Calculated properties

[PET-OMat-S (machine-learned potential)] Sn2Ge3SSe4 in R3m: shear modulus (Hill average) = 18.60 GPa, Young's modulus (Hill average) = 47.08 GPa, elastic constant C11 = 75.01 GPa, elastic constant C12 = 21.76 GPa, elastic constant C13 = 24.68 GPa, elastic constant C33 = 32.94 GPa